First-principles data

triclinic Rb2Cr2O7 in P-1 by r2SCAN -> electron mass (at 18° from the normal to the ac plane) 23 m_e
BaGeO3 in P-1 by r2SCAN -> mean electron mass 0.46 m_e